First-principles data

Formula, System, Method, Remark, Result
gas-phase dissociative ionization e⁻ + MoCl4(NEtMe) → MoCl3(NEtMe) + Cl⁺ + 2 e⁻, -, PBE0-D3(BJ)//ωB97X-D3(BJ), not checked against measurements, thermochemical threshold at 0 K 15.32 eV
gas-phase dissociative ionization e⁻ + InMe(tBu) → InMe⁺ + tBu + 2 e⁻, -, B2GP-PLYP-D3(BJ)//ωB97X-D3(BJ), not checked against measurements, thermochemical threshold at 0 K 7.97 eV
a-Ga-Zn-O (cation ratio Ga:Zn = 2:1), "Ga atom (with a share of the trapped electrons; neighbours O at 1.88, 1.89 and 1.92 Å; nearest metal Ga at 2.59 Å; 1.58 Å from the defect) at an O vacancy (charge 0; the missing O was bonded to 2 Ga and 2 Zn; nearest metals Ga at 1.4 Å, Ga at 1.6 Å, Zn at 2.1 Å, Zn at 2.6 Å and Ga at 3.4 Å)", r²SCAN, not checked against measurements; a learned potential made the glass; with the core hole its sign may differ, Ga 1s BE shift (initial state only) vs. mean Ga BE of the defect-free film 0.07 eV; initial-state ΔBE(Ga 1s) vs. the same atom without the defect 0.04 eV
clean (110) facet of Mo, "reaction [C6H17N2Si]* + Mo(MeCp)(CO)2(NO) → [C6H17N2Si]Mo(MeCp)(CO)(NO)* + CO (Mo(MeCp)(CO)2(NO) = dicarbonyl(methylcyclopentadienyl)(nitrosyl)molybdenum) at a full inhibitor layer of bis(dimethylamino)dimethylsilane (bound by SiMe2(NMe2)2 → SiC6H17N2* + ½ H2; 2.0 per nm²), simulation cell cross-section 1.54 nm²", rev-vdW-DF2//r2SCAN+rVV10, not checked against measurements; an unconfirmed saddle, ETS relative to the separated reactants 1.74 eV; surface reaction barrier starting from the adsorbed state 2.34 eV
isolated neutral Mn–Se diatomic system, "lowest electronic state found, relative to the separated-atom limit", scalar-relativistic r2SCAN, not checked against measurements, interaction energy at a separation of 0.25 Å 8922.8 eV; interaction energy at a separation of 0.3 Å 5831.5 eV; interaction energy at a separation of 0.35 Å 4010.9 eV; interaction energy at a separation of 0.4 Å 2714.3 eV; interaction energy at a separation of 0.45 Å 1891.1 eV; interaction energy at a separation of 0.5 Å 1361.8 eV
CH3CHCH2(ads) on Ru(10-15), -, rev-vdW-DF2, -, "change in zero-point vibrational energy (ZPVE) upon adsorption -0.01 eV; net charge of the adsorbed species by Bader analysis -0.22 e; ΔWF on adsorption, 1.35 nm² per adsorbate -0.37 eV; harmonic ν_max of the adsorbate 3055 cm^-1"
reaction NiO(EtCp)* → Ni(EtCp)* + O* on Ni(111), -, r2SCAN+rVV10//rev-vdW-DF2, this method puts whole depositions too far uphill, reaction energy for separately adsorbed reactants and products 0.05 eV
α-aluminum(III) oxide, "N_O-V_Al associate, ground-state structure at each charge state q", HSE06, the supercell may bias an open shell's anisotropy; not checked against measurements, "ΔE^f (q = -3, EF = Ev, hydrostatic, ΔV/V0 = -1.5%) 205 meV; ΔE^f (q = -3, EF = Ev, hydrostatic, ΔV/V0 = +1.5%) -219 meV; strain-induced shift in formation energy under -2% in-plane biaxial strain on (001), q = -3, EF = E_VBM 93 meV; strain-induced shift in formation energy under +2% in-plane biaxial strain on (001), q = -3, EF = E_VBM -856 meV; change in defect formation energy at -1% strain under uniaxial stress along [100] for charge state -3, most favorable orientation, Fermi level at the VBM 8 meV; change in defect formation energy at +1% strain under uniaxial stress along [100] for charge state -3, most favorable orientation, Fermi level at the VBM -154 meV"